r²SCAN+rVV10 predicts that the etch step (*Si)2(*SiH)SiH + HCl(g) → (*Si)2SiHCl + *SiH2 (HCl breaking the Si-Si dimer bond; biaxially strained by -2%) on silicon (100) surface in the 2×1 reconstruction with one hydrogen atom at each end of every dimer (1.14 nm² cell) has a zero-point correction to the activation barrier (from the adsorbed state) of -0.05 eV, a zero-point correction to the transition-state energy (relative to the separated reactants) of -0.02 eV, a zero-point correction to the adsorption energy before reaction of 0.02 eV and a zero-point correction to the reaction energy (from the separated reactants to the product) of 0.07 eV.
scalar-relativistic ωB97M-V predicts that an isolated pair of neutral Na and Cs atoms (lowest electronic state found, spin-unrestricted) (remark: unlike r2SCAN's) has a net number of unpaired spins (0.6 Å apart) of 0.00.
r²SCAN with HSE06 band edges predicts that a K atom occupying a Ga lattice site in ZnInGaO4 (R3m) (remark: a further charge may be stable) has a highest stable charge of 0.00 e and a lowest stable charge of -2 e.
r²SCAN+rVV10 gives an antiparallel bilayer of WSi2N4 on MoSi2N4 sliding from AbBcBbA BaAcAaB to AbBcBbA CbBaBbC stacking (sites lettered from the bottom, anions in capitals, strained to a common lattice) (remark: not checked against measurements) a sliding barrier (out of AbBcBbA BaAcAaB stacking) of 40.68 meV per unit cell, a sliding barrier per area (out of AbBcBbA BaAcAaB stacking) of 5.612 meV/Å², a sliding barrier (out of AbBcBbA CbBaBbC stacking) of 0.72 meV per unit cell and a peak interlayer shear stress (out of AbBcBbA BaAcAaB stacking) of 1181 MPa.